Simulation summary

Formula	Symmetry	System	Functional	Remark	E_surf [J m-2]
SrLaAgSe3	#11	(100)-oriented surface, slab thickness = 22.9 Å	vdW-DF3-opt2	doubtful: it includes the strain energy of another functional's geometry	0.83